compound & space group & method & CIELAB lightness L* & CIELAB a* & colour coordinate b* & chroma C* \\
\hline
YMgZr2N & P4/mmm & r2SCAN meta-GGA & 74 & -3 & 0.00 & 3 \\
VCoNiAl & F-43m, no. 216 & r2SCAN meta-GGA & 79 & -4 & 4 & 6 \\
AgAuZnAl & F-43m & r2SCAN meta-GGA & 85 & 0.00 & 0.00 & 0.00 \\
La₃Pd₃Te₄ & I-43d, no. 220 & r²SCAN+rVV10 & 71 & 4 & 6 & 7 \\
Mg₄Ni₃Rh & R-3m, no. 166 & r2SCAN meta-GGA & 81 & 3 & 13 & 13 \\
Sr₈PdGe₂ & C2/m, no. 12 & r2SCAN meta-GGA & 70 & 2 & -4 & 4 \\
TaAl₂ & Cmcm, no. 63 & r2SCAN meta-GGA & 77 & -3 & 3 & 4 \\
Sc3Ni2In4 & P-6 & r2SCAN meta-GGA & 78 & 1 & 2 & 3 \\
PdIn₆Sb₂ & P-62m, no. 189 & r²SCAN+rVV10 & 89 & 1 & 1 & 1 \\
La2RhPd3Al4 & P-4m2 & r2SCAN meta-GGA & 81 & -1 & 10 & 10 \\
LaCuAu4In2 & R-3m & r2SCAN meta-GGA & 84 & -2 & 7 & 7 \\
CaAg₅Ga₂ & Immm, no. 71 & r2SCAN meta-GGA & 89 & -2 & 11 & 11 \\
Co2NiGe & I4/mmm & r2SCAN meta-GGA & 81 & 1 & 1 & 2 \\
Pt₆Zn₅In & Immm, no. 71 & r2SCAN meta-GGA & 79 & 0.00 & 5 & 5 \\
TiNbMo & I4mm, no. 107 & r2SCAN meta-GGA & 82 & -1 & 2 & 2 \\
LaY₄As₅ & C2/m, no. 12 & r²SCAN+rVV10 & 66 & 2 & 0.00 & 2 \\
La₃Cu₁₁ & Immm, no. 71 & r2SCAN meta-GGA & 79 & 5 & 4 & 6 \\
Hf2Cu2Be15 & R-3m & r2SCAN meta-GGA & 76 & 4 & 2 & 5 \\
Sr₄MgZn & P4/mmm, no. 123 & r2SCAN meta-GGA & 83 & 4 & 16 & 16 \\
LaFe₂Al₂B & P4/mmm, no. 123 & r2SCAN meta-GGA & 73 & -1 & 1 & 1 \\
Nb₆Mn₅Ru & Immm, no. 71 & r2SCAN meta-GGA & 84 & -1 & 2 & 2 \\
TiP-type HfAs & P63/mmc & r2SCAN meta-GGA & 76 & 0.00 & 13 & 13 \\
Ag₆Au₃In₂ & C2/m, no. 12 & r2SCAN meta-GGA & 90 & 2 & 9 & 9 \\
Cu₃PO₄ & I-42m, no. 121 & r2SCAN meta-GGA & 42 & 0.00 & 0.00 & 0.00 \\